gas-phase dissociation PMe2(tBu) → PMe(tBu) + CH3 | r2SCAN-D4//ωB97X-D3(BJ) (remark: not checked against measurements) | bond dissociation energy at 0 K 2.82 eV
the gas-phase dissociation CuCp(CO) → Cu(CO) + Cp | CCSD(T)//ωB97X-D3(BJ) (remark: not checked against measurements) | bond dissociation energy at 0 K 4.31 eV
the gas-phase dissociation Y(NMe2)2(OH) → Y(NMe2)(OH) + NMe2 | PBE0-D3(BJ)//ωB97X-D3(BJ) (remark: not checked against measurements) | bond dissociation energy at 0 K 3.35 eV
the gas-phase dissociation IrCp(vtms) → IrCp + SiMe3(vinyl), vtms: vinyltrimethylsilane | ωB97M-V//ωB97X-D3(BJ) (remark: not checked against measurements) | bond dissociation energy at 0 K 3.38 eV
the gas-phase dissociation ZrPh(OMe)3 → ZrPh(OMe)2 + OCH3 | PBE0-D3(BJ)//ωB97X-D3(BJ) (remark: not checked against measurements) | bond dissociation energy at 0 K 4.87 eV
gas-phase dissociation SeMe(OSiMe3) → Se(OSiMe3) + CH3 | CCSD(T)//ωB97X-D3(BJ) (remark: not checked against measurements) | bond dissociation energy at 0 K 2.57 eV
gas-phase dissociation LaCl3(thf) → LaCl2(thf) + Cl, thf: tetrahydrofuran | r2SCAN-D4//ωB97X-D3(BJ) (remark: not checked against measurements) | bond dissociation energy at 0 K 5.54 eV
gas-phase dissociation TeMe(OtBu) → TeMe + OtBu | B2GP-PLYP-D3(BJ)//ωB97X-D3(BJ) (remark: not checked against measurements) | bond dissociation energy at 0 K 2.24 eV
separation of gas-phase Si(NiPr2) into neutral Si and NiPr2 fragments | CCSD(T)//ωB97X-D3(BJ) (remark: not checked against measurements) | bond dissociation energy at 0 K 3.88 eV
the gas-phase dissociation ZrCl3(OAc) → ZrCl2(OAc) + Cl | CCSD(T)//ωB97X-D3(BJ) (remark: not checked against measurements) | bond dissociation energy at 0 K 4.74 eV
gas-phase dissociation WCl5(OSiMe3) → WCl4(OSiMe3) + Cl | ωB97M-V//ωB97X-D3(BJ) (remark: not checked against measurements; far from the other functionals) | bond dissociation energy at 0 K 1.97 eV
gas-phase dissociation GaMe(Me-amd) → GaMe + Me-amd, Me-amd: N,N'-dimethylacetamidinato | CCSD(T)//ωB97X-D3(BJ) (remark: not checked against measurements) | bond dissociation energy at 0 K 2.33 eV
gas-phase dissociation Sc(NH2)(OEt)2 → Sc(NH2)(OEt) + OEt | PBE0-D3(BJ)//ωB97X-D3(BJ) (remark: not checked against measurements; a structure keeps a stray imaginary mode) | bond dissociation energy at 0 K 4.78 eV
the gas-phase dissociation MgH(NiPr2) → MgH + NiPr2 | r2SCAN-D4//ωB97X-D3(BJ) (remark: not checked against measurements) | bond dissociation energy at 0 K 2.83 eV
gas-phase dissociation LaCl2(OEt) → LaCl(OEt) + Cl | PBE0-D3(BJ)//ωB97X-D3(BJ) (remark: not checked against measurements) | bond dissociation energy at 0 K 5.21 eV
gas-phase dissociation Mg(EtCp)F → MgF + EtCp | PBE0-D3(BJ)//ωB97X-D3(BJ) (remark: not checked against measurements) | bond dissociation energy at 0 K 3.33 eV
the gas-phase dissociation Co(vtms)(CO)2(NO) → Co(vtms)(CO)2 + NO, vtms: vinyltrimethylsilane | ωB97M-V//ωB97X-D3(BJ) (remark: not checked against measurements; spin-contaminated) | bond dissociation energy at 0 K 1.09 eV
the gas-phase dissociation Co(MeCp)(chd) → Co(chd) + MeCp, chd: 1,3-cyclohexadiene | B2GP-PLYP-D3(BJ)//ωB97X-D3(BJ) (remark: not checked against measurements; the double hybrid and the other functionals disagree; a ground state's spin is unsure; spin-contaminated) | bond dissociation energy at 0 K 5.94 eV
the gas-phase dissociation NbCl4(OiPr) → NbCl4 + OiPr | PBE0-D3(BJ)//ωB97X-D3(BJ) (remark: not checked against measurements) | bond dissociation energy at 0 K 3.28 eV
gas-phase dissociation YCl2(NEt2) → YCl(NEt2) + Cl | B2GP-PLYP-D3(BJ)//ωB97X-D3(BJ) (remark: not checked against measurements) | bond dissociation energy at 0 K 5.40 eV
gas-phase dissociation Pd(OH)(Me-amd) → Pd(Me-amd) + OH, Me-amd: N,N'-dimethylacetamidinato | r2SCAN-D4//ωB97X-D3(BJ) (remark: not checked against measurements) | bond dissociation energy at 0 K 3.18 eV
the gas-phase dissociation Ge(OH)(Me-amd) → Ge(Me-amd) + OH, Me-amd: N,N'-dimethylacetamidinato | CCSD(T)//ωB97X-D3(BJ) (remark: not checked against measurements) | bond dissociation energy at 0 K 4.18 eV
BCl2(Me-amd)(g) → BCl2(g) + Me-amd(g), Me-amd: N,N'-dimethylacetamidinato | CCSD(T)//ωB97X-D3(BJ) (remark: not checked against measurements) | bond dissociation energy at 0 K 5.35 eV